First-principles data

Task: estimate the r²SCAN result for AgPd₃Ca₂Sb₄ in P4̄m2, No. 115.
Answer: nearest-neighbour bond length d(Pd–Sb) 2.60 angstrom, nearest-neighbour bond length d(Ag–Sb) 2.75 angstrom and nearest-neighbour bond length d(Ca–Sb) 3.40 angstrom